Calculated properties

amorphous SiO2 between TiN(001) electrodes with 1.7 more O per nm², Ti atom (bonded to 5 N at 2.01 to 2.15 Å; 3.0 Å from the defect's centre; in the electrode's outer plane) at C on O's site (2.7 Å into the amorphous SiO2 from the electrode's outer plane) in a stack by LAK ΔSCF on r²SCAN geometries (remark: atoms' shifts narrowly missed their lab check; one small model of the interface; atoms move off their sites) → core-level Ti 2p3/2 binding energy (from the Fermi level, calibrated to one measured line) 455.13 eV, core-level Ti 2p binding-energy shift (relative to the mean line inside the electrode without the defect) 0.16 eV
gas-phase electron–CF3CH2I collision process yielding the CH2ICF2⁺ fragment ion, a neutral F atom and 2 free electrons, parent molecule: 1,1,1-trifluoro-2-iodoethane by CCSD(T)//ωB97X-D3(BJ) → thermochemical threshold energy at 0 K 12.97 eV